Simulation summary

DFT (PBE) run on ZrTa3Si4 in Pm finished: density = 9.711 g cm⁻³, average nearest-neighbor distance = 2.533 Å, cell parameter a = 5.075 Å, length of lattice vector b = 3.807 Å, unit-cell parameter c = 6.606 Å, ∠(a, c) of the conventional cell = 90.68 deg
DFT (PBE) run on SrBaRu2O6 in Fm-3m finished: density = 6.756 g cm⁻³, average nearest-neighbor distance = 2.169 Å, cell parameter a = 8.012 Å, Ba-site bond length averaged over the 12 nearest neighbours = 2.833 Å
DFT (PBEsol) run on MgLi5P in P4/mmm finished: density = 1.171 g cm⁻³, average nearest-neighbor distance = 2.625 Å, cell parameter a = 4.252 Å, unit-cell parameter c = 7.055 Å, average distance from the Li site to its first coordination shell = 2.833 Å
DFT (PBEsol) run on NaKGeF6 in F-43m finished: density = 3.042 g cm⁻³, average nearest-neighbor distance = 1.985 Å, cell parameter a = 8.159 Å, K-site bond length averaged over the 12 nearest neighbours = 2.893 Å
PBE+D3(BJ) run on As2InB3N6 in P3m1 finished: density = 4.325 g cm⁻³, average nearest-neighbor distance = 1.782 Å, cell parameter a = 2.687 Å, unit-cell parameter c = 23.41 Å, In-site bond length averaged over the 3 nearest neighbours = 2.285 Å
DFT (PBEsol) run on osmium disulfide in Pnnm finished: density = 9.205 g cm⁻³, average nearest-neighbor distance = 2.317 Å, cell parameter a = 4.511 Å, length of lattice vector b = 5.627 Å, unit-cell parameter c = 3.616 Å, Os-site bond length averaged over the 6 nearest neighbours = 2.336 Å; vs observed: OsS2 (cubic, Pa-3): density 9.47 g/cm³
DFT (PBEsol) run on Zr4NbN5 in I4/mmm finished: density = 7.607 g cm⁻³, average nearest-neighbor distance = 2.238 Å, cell parameter a = 3.192 Å, Zr-site bond length averaged over the 6 nearest neighbours = 2.260 Å
DFT (PBE) run on CdIn in Pm-3m finished: density = 7.274 g cm⁻³, average nearest-neighbor distance = 3.230 Å, cell parameter a = 3.729 Å, smallest separation between any indium atom and another atom = 3.230 Å